hafnium boride (Hf3B2) (No. 127); mBEEF; ΔHf: -0.44 eV per atom
MgBeGe2P3Sb (No. 1); SevenNet-l3i5 (machine-learned potential); ΔHf: -0.17 eV per atom